r2SCAN+rVV10 gives the band of the O-H stretch of hydrogen-bonded OH bonded to Si (the lower in wavenumber of 2 such; one mode per cell) at the reacting site after the step Ge-O-H* + Hf(NMe2)4 → Ge-O-Hf(NMe2)3* + HNMe2 (earlier: GeCl4 binds at O-H and loses Cl as HCl, then H2O replaces the grafted group's Cl with OH, releasing HCl (three times)) on SiO2(101) (α-cristobalite, 4.9 single silanols/nm²) (1.6 nm² cell) (remark: such values missed their lab check in r2SCAN+rVV10; the product may have lower forms; rough for a hydrogen-bonded group) an anharmonic vibrational frequency in the Morse approximation of 2876 1/cm. r2SCAN+rVV10 predicts that the band of the symmetric N-H stretch of weakly hydrogen-bonded NH2 bonded to Si (6 modes per cell) at the reacting site before the step N-H* + HfBr4 → N-HfBr3* + HBr on (0001)-oriented β-Si3N4 with 6.0 NH2 and 6.0 NH surface species per nm² (1.5 nm² cell) (remark: such values missed their lab check in r2SCAN+rVV10; rough for a hydrogen-bonded group) has an anharmonic vibrational frequency in the Morse approximation of 3340 1/cm.